Simulation summary

ordered Sr₀.₇₅Ca₀.₂₅Br₂ (I4/mmm) by PBEsol -> lowest optical phonon at the zone centre (negative if imaginary) 14.42 cm⁻¹
CaO (Cmcm) by r2SCAN -> lowest optical phonon at the zone centre (negative if imaginary) 77.87 cm⁻¹, mean electronic relative permittivity 3.386, long-wavelength refractive index (mean over directions) 1.840 [measured: CaO (Fm-3m): electronic permittivity 3.27; CaO (phase not stated): refractive index 1.837 (at 589 nm, made by fusion)]
MgLa₂SnO₆ (R3̄) by B3LYP -> lowest optical phonon at the zone centre (negative if imaginary) -29.42 cm⁻¹
ordered Cd₀.₈Hg₀.₂S₀.₆Te₀.₄ (R3m), [112̄0]–[11̄00] shear strain: +6.75% by PBEsol (remark: doubtful: differences from other cells or methods may come from unequal k-meshes, smearings or other settings) -> lowest optical phonon at the zone centre (negative if imaginary) 19.73 cm⁻¹